Computed values

Mg2In7(10-11) surface (P-31m), slab thickness = 8.4 Å | HSEsol | theoretical band gap 0.0 eV
Ba2GaSn6(110) surface (Fm-3m), slab thickness = 14.4 Å | DFT (r2SCAN) | theoretical band gap 0.0 eV
Sr4Ta3NbO14 (Amm2) | DFT (r2SCAN) | theoretical band gap 3.3 eV
Ag2CrO2(10-10) surface (P-3m1), slab thickness = 7.6 Å | HSE12s | theoretical band gap 0.0 eV
AgZnGaS3 (Cm), (010) surface, 3.8 Å film | DFT (r2SCAN) | theoretical band gap 2.6 eV
MoIr2 (Cmcm) | MS-B86bl | theoretical band gap 0.0 eV
Ga2Al3O8(100) surface (C2/m), slab thickness = 4.5 Å | hybrid DFT (HSE06) | theoretical band gap 0.0 eV
Ba2TbSbO6 (Fm-3m) | HSEsol | theoretical band gap 4.1 eV